First-principles data

Compound, Space group, Case, Method, Remark, Smallest-magnitude principal value of the ⁹¹Zr hyperfine tensor [MHz], ⁹¹Zr principal hyperfine coupling constant of intermediate magnitude [MHz], Largest-magnitude principal value of the ⁹¹Zr hyperfine tensor [MHz]
monoclinic ZrO2, P21/c, "Nb_Zr–Cl_O center, charge +1, spin 1/2, on the O site with 3 Zr at a mean 2.09 Å, about C1 symmetry, nucleus: Zr with 7 O at 2.05 to 2.26 Å, 3.48 Å from the atom with the most spin", HSE, hardly checked against measurements for such a metal; the isotropic part is numerically unsure by about 3 MHz; the isotropic part lacks core polarization, -7.20, -8.32, -9.57
ordered Hf0.5Zr0.5O2, Pc, "Sc_Hf–F_O center, polar orthorhombic phase, Hf and Zr in alternate (001) planes, charge -1, spin 1/2, on the O site with 2 Hf and 1 Zr at a mean 2.11 Å, about C1 symmetry, nucleus: Zr with 6 O at 2.08 to 2.27 Å and 1 F at 2.34 Å, with the most spin", HSE, "hardly checked against measurements for such a metal; much of the isotropic part may be the PAW potential's error; the isotropic part is numerically unsure by about 3 MHz; the orbital term is left out, and may be large; the isotropic part lacks core polarization", 26.5, 77.4, 85.8